Crystal, System, Method, Remark, Core-level Zn 2p binding-energy shift (relative to its element's mean in the defect-free film) [eV]
amorphous InGaZnO₄, "Zn atom (with a share of the trapped electrons; neighbours O at 1.91, 2.04 and 2.12 Å; nearest metal In at 2.48 Å; 2.24 Å from the defect) at interstitial H (charge -1; as a hydroxyl; nearest metals Zn at 2.2 Å, Zn at 2.4 Å, In at 2.8 Å, Ga at 2.9 Å and Zn at 3.1 Å)", LAK ΔSCF on r2SCAN geometries, "not checked against measurements; a learned potential made the glass; metals trap two of the electrons, and in HSE06 such forms are almost never as stable as charge +1; includes a lasting rearrangement of the glass; without the cell's charged background, about 0.2 eV higher per unit of positive charge", -0.07